Crystal, Space group, System, Functional, Remark, Result
tetragonal Sr2TiNbO6, P4/mmm, -2.4% isotropic strain within the (110) plane, PBEsol, -, mean atomic volume 12.1 Å3/atom
trigonal ordered Ga0.5Al0.5N, P3m1, -, PBE, without LO-TO splitting, highest optical phonon frequency at Γ 684 cm-1
CoPt2Si6, I4/mmm, -, PET-OMat-S (machine-learned potential), -, VRH shear modulus G 24.64 GPa; Young's modulus E in the Hill approximation 70.04 GPa; elastic stiffness coefficient c11 206.0 GPa; elastic stiffness coefficient c12 92.65 GPa; elastic stiffness coefficient c13 136.9 GPa; elastic stiffness coefficient c33 204.1 GPa
FeMoPAs, P3m1, -, MACE-MPA-0 (machine-learned potential), without LO-TO splitting, highest optical phonon frequency at Γ 312 cm-1